DD-PBE0 on HSE06 geometries predicts that the Au interstitial in quartz (silica) (space group P3$_{2}$21) (charge +2, spin 1/2, about C2 symmetry, nucleus: O with 2 Si at 1.64 to 1.66 Å, 2.47 Å from the atom with the most spin, mean of 2 alike) has a ¹⁷O Fermi contact term of -32.0 MHz, a ¹⁷O anisotropic hfi parameter (A∥ − a)/2 of -11.7 MHz and a N↑ − N↓ in the atom's Voronoi cell of 0.063 electrons.
rev-vdW-DF2//r2SCAN+rVV10 gives the reaction RuCpEt(CO)2 → RuC9H10O2* (in which the surface's Si-N bond parts; RuCpEt(CO)2 = dicarbonyl(cyclopentadienyl)(ethyl)ruthenium) at a full inhibitor layer of acetylacetone (enol) (bound by Hacac + NH2* → C5H7O2* + NH3; 3.4 per nm²), less one molecule per cell, on amorphous Si$_{3}$N$_{4}$ surface with 4.3 NH$_{2}$ nm⁻² and 4.3 NH nm⁻² (simulation cell cross-section 1.16 nm²) (remark: not checked against measurements; its edge-sharing tetrahedra may be unusually reactive; one patch of a glass that a learned potential made; the slab has a lower form) an energy of the transition state with respect to the separated reactants of 1.41 eV, an activation barrier from the adsorbed state of 2.19 eV, an E$_{TS}$(inhibited) − E$_{TS}$(uninhibited), each at its best site of 1.02 eV and an energy of the adsorbed products relative to the separated reactants of 0.89 eV.
HSE06 predicts that the Ga interstitial in θ-alumina (space group C2/m) (lowest-energy structure on the migration pathway) (remark: a rival form or path lies close; not checked against measurements) has an Ω$_{rel}$ for q = +1 with E$_{F}$ at the valence-band maximum of 22.0 Å^3 and a trace of the relaxation volume tensor for q = +1, E$_{F}$ at the CBM of 29.3 Å^3.
PBEsol on r2SCAN+rVV10 geometries predicts that Al-doped rutile TiO$_{2}$ with 2 Al replacing Ti and 1 O vacancy per 8 formula units (lowest-energy configuration found, (110) film strained 50% of the way to the IrO$_{2}$ lattice, space group Cm, ideal rutile axes with a ≤ b) (remark: not checked against measurements) has a mean Born effective charge Z*$_{aa}$ of O of -2.57 e, a mean Born effective charge Z*$_{bb}$ of O of -2.57 e and an avg. O Born effective charge (BEC, cc component) of -2.95 e.
r2SCAN+rVV10 predicts that the reaction Si-C + HF → Si-F + H-C of one molecule with one Si-C bond in hydrogenated amorphous silicon carbonitride (SiCN:H) with 39% H (modelled as Si36N22C28H54) (at one 1.89 Å bond picked for a low product, with the attacked Si bonded to 1 H, 1 N and 2 C, and the leaving C to 1 H and 3 Si at angles of 90°, 110° and 146° to the bond) (remark: this method missed its lab check on reaction energies; the glass is a bond-switching model) has a ΔG$_{r}$ (T = 25 °C, p$_{i}$ = 1 bar for every gas) of -2.12 eV, a ΔG$_{r}$ (T = 400 °C, p$_{i}$ = 1 bar for every gas) of -1.55 eV and a ΔG$_{r}$ (T = 900 °C, p$_{i}$ = 1 bar for every gas) of -0.81 eV.
harmonic transition-state theory on rev-vdW-DF2 gives the reaction SiH4* → SiH3* + H* on Rh(111) precovered with 1.9 acac per nm² (1.57 nm² cell, acac: acetylacetonate) (remark: this method missed its lab check on clean surfaces' barriers; an adsorbed state may be short-lived; it may split as it lands; the saddle is mainly another motion than the bond's breaking) a lg(k$_{fwd}$/s⁻¹) at 200 °C of 11.8, a lg(k$_{fwd}$/s⁻¹) at 300 °C of 11.8 and a lg(k$_{fwd}$/s⁻¹) at 400 °C of 11.9.
BEEF-vdW on rescaled rev-vdW-DF2 geometries predicts that Ti in place of one Al atom 2.2 Å below the Al/Rh-terminated RhAl(110) surface (remark: the same calculation in rev-vdW-DF2 missed its lab check on pure metals) has an energy to replace one aluminum atom with titanium using the elemental solids as reservoirs of 0.21 eV and a segregation energy relative to the equivalent site 4.3 Å below the surface (negative if this site is favored) of -0.21 eV.
r2SCAN+rVV10 gives MeOH adsorbed on W(110), with half a layer of O in threefold hollows (2×1) (coverage 0.88 × 10¹⁴ cm⁻², molecular state) a d$_{min}$(O_ads-W_surf) of 2.26 Å, a largest C-O bond length change upon adsorption of 0.023 Å, a largest O-H bond length change upon adsorption of 0.015 Å and a largest C-H bond length change upon adsorption of -0.005 Å.
r2SCAN + Landauer transport predicts that the Ir (fcc)/CoSi (B20) interface in the (111)/(001) orientation (sequence from the lowest layer up, 15:5 near-coincidence of surface cells, strains within 1%, 3° rotation between one crystal's close-packed rows and the next's) (remark: this method missed its lab check on sharp joins of pure metals; an idealized interface; sensitive to the cell, as the crystal has few channels) has a specific resistance of the spin-up channel of 44.3 fΩ m² and a spin-down areal resistance of 44.9 fΩ m².
TASK on r2SCAN geometries predicts that β-Ga2O3 (C2/m) with Mo on 4.17% of the Ga sites (1.6×10²¹ cm⁻³) (periodic array of neutral dopants, site beside 6 O, at the undoped r2SCAN lattice, no spin-orbit coupling) (remark: not checked against measurements; other states lie between the host-like edges) has a computed change in E$_{g}$ with doping (host-like valence edge to host-like conduction edge) of 0.159 eV.
r2SCAN+rVV10//rev-vdW-DF2 predicts that CNH adsorbed on Ni/Si-terminated NiSi(111) (remark: the same calculation in rev-vdW-DF2 missed its lab check) has a reaction energy to form it from the gases CH$_{4}$, NH$_{3}$ and H$_{2}$ of 1.80 eV.
r2SCAN+rVV10 gives isolated Ni adatom on an unsupported 1T-HfS$_{2}$ monolayer a favored charge state with the Fermi energy at the gap centre of 0.00 e.
HSE06 on r2SCAN geometries gives an In atom (bonded to 5 O; 2.78 Å from the defect) at interstitial H (charge +1; as a hydroxyl; nearest metals Zn at 2.2 Å, Zn at 2.3 Å, Zn at 2.4 Å, In at 2.8 Å and In at 2.9 Å) in In-Ga-Zn oxide (amorphous, 5:1:6 metal atomic ratio) (remark: such values missed their lab check, which had only other elements; a learned potential made the glass) a ¹¹⁵In nuclear quadrupole coupling constant (C_Q) of 334 MHz.
rev-vdW-DF2 predicts that SiH$_{2}$Cl$_{2}$ on an otherwise clean Co(0001) surface (coverage 1.19 per nm², reacted: split into SiCl2 (on Co) and 2 × H (on Co), 2 Si-H bonds opened) (remark: the same calculation in r2SCAN+rVV10 missed its lab check) has a ΔE$_{ads}$, reactive, from the gas phase (exothermic < 0) of -2.35 eV.
PBEsol on HSE06+D3(BJ) geometries predicts that the model's only Hf atom bonded to five O in the amorphous HfO2 in a stack of a-HfO$_{2}$/1L-WSe$_{2}$ heterostructure (remark: atoms' shifts narrowly missed their lab check; one small model of the interface; the frozen core made Hf's shifts 21% too large in test molecules) has an initial-state Hf 4f core-level shift relative to the mean line inside amorphous HfO$_{2}$ of 0.19 eV.
r2SCAN + transition-state theory with r2SCAN vibrations gives palladium silicide (space group P$\bar{6}$2m) (0.2 atomic percent excess silicon) (remark: this method missed its lab check on diffusion in compounds; the vibrations may not be converged with the k-points; a lower path may exist; the crystal distorts easily, so it may depend on the cell; may be far off, as the crystal is nearly unstable) a log10 of the mass-transport (not tracer) diffusion coefficient of whole formula units in cm²/s at 100 °C in the basal plane of -31.9, a log10 of the mass-transport (not tracer) diffusion coefficient of whole formula units in cm²/s at 300 °C in the basal plane of -21.2, a log10 of the mass-transport (not tracer) diffusion coefficient of whole formula units in cm²/s at 400 °C in the basal plane of -18.2 and a D$_{0}$,⟂c(formula unit), net transport, not tracer of 0.06 cm²/s.
PBE0-D3(BJ)/SMD//B3LYP-D4 gives the process H$_{2}$O + Si(OH)$_{3}$(CH$_{2}$Si(OH)$_{3}$) → Si(OH)$_{3}$(CH$_{3}$) + Si(OH)$_{4}$ in the aqueous phase (1 mol dm⁻³ in pure water, undissociated forms, no explicit solvent) (remark: checked against only a few measurements) a Gibbs free energy of reaction at 25 °C of -86.8 kJ mol⁻¹.
transition-state theory on r2SCAN+rVV10 (no better than guessing on published processes) predicts that the initial uptake of WCl5 after the inhibitor aniline (100 Pa; a layer with a one-molecule gap in each cell wherever it stays) on bare W(110) versus amorphous Si3N4 with 4.3 NH2 and 4.3 NH per nm² (precursor at 10 Pa) (remark: this method missed its lab check on sticking probabilities; first steps on ideal surfaces, not a film's selectivity; one patch of a glass that a learned potential made; the slab has a lower form; this approach missed its lab check on selectivity; uptake on W(110) may be too high) has a log10 of the ratio of the uptake rate on W(110) to that on Si$_{3}$N$_{4}$ at 250 °C of 0.0, a log10 of the ratio of the uptake rate on W(110) to that on Si$_{3}$N$_{4}$ at 400 °C of 0.0 and a log10 of the ratio of the uptake rate on W(110) to that on Si$_{3}$N$_{4}$ at 550 °C of 0.0.
ωB97M-V/SMD//B3LYP-D4 gives cleavage by OH⁻ in water of the Si–N bond of a corner SiH-NH unit in the silicon nitride cage cluster Si$_{4}$(NH)$_{6}$ with its remaining corners capped by H (3 additional explicit water molecules, 1 M etchant, associative mechanism) (remark: this method missed its lab check) a reactant complex (RC) electronic energy relative to infinitely separated reactants of -39.4 kJ mol⁻¹, an E$_{el}$(TS1, Si-O formation) − E$_{el}$(separated reactants) of -31.0 kJ mol⁻¹, an electronic energy of the adduct intermediate relative to the separated reactants of -63.4 kJ mol⁻¹, a ΔE(TS2, Si–N cleavage + H transfer) vs. separated reactants of -40.7 kJ mol⁻¹ and a product complex (PC) electronic energy relative to infinitely separated reactants of -167.7 kJ mol⁻¹.
scalar-relativistic PBE0 gives an isolated system of one neutral antimony atom and one neutral bismuth atom (lowest electronic state found, relative to the separated-atom limit) (remark: not checked against measurements) an E$_{int}$ at R = 0.4 Å of 9085.5 eV, an E$_{int}$ at R = 0.45 Å of 6394.5 eV, an E$_{int}$ at R = 0.5 Å of 4660.1 eV, an E$_{int}$ at R = 0.6 Å of 2633.2 eV, an E$_{int}$ at R = 0.7 Å of 1537.5 eV and an E$_{int}$ at R = 0.8 Å of 937.6 eV.
ωB97M-V//ωB97X-D3(BJ) predicts that the gas-phase reaction HNO⁻ → NH + O⁻ (remark: not checked against measurements) has a ΔE of dissociation at 0 K of 4.02 eV.
r2SCAN+rVV10 gives wurtzite AlN with In on 12.5% of the cation sites and La on 12.5% of the cation sites (stress-free, one quasi-random Al36In6La6N48 cell) a stiffened longitudinal acoustic velocity along c of 8.28 km/s.
r2SCAN+rVV10 predicts that Dy/Ta co-substituted rutile TiO$_{2}$ (1 Dy and 1 Ta per 8 f.u., each replacing one Ti) (lowest-energy config. found, stress = 0, SG Cm, ideal rutile axes, a ≤ b) (remark: not checked against measurements; undoped rutile TiO2 comes out much too soft; includes local shifts around the defects) has a mean Ti polar displacement ⟨u$_{a}$⟩ of 0.033 Å, an average polar displacement of Ti along b of 0.033 Å and a site-averaged Ti polar displacement δ$_{c}$ of 0.009 Å.
harmonic transition-state theory on rev-vdW-DF2 gives the reaction C2* → 2 C* on Si-terminated tetragonal WSi2(112) (remark: this method missed its lab check on barriers; the surface itself rearranges) a lg(k$_{fwd}$/s⁻¹) at 200 °C of -5.3, a lg(k$_{fwd}$/s⁻¹) at 300 °C of -2.0, a lg(k$_{fwd}$/s⁻¹) at 400 °C of 0.2 and a base-10 logarithm of the per-site reverse rate constant in s⁻¹ at 300 °C and unit coverages of 0.3.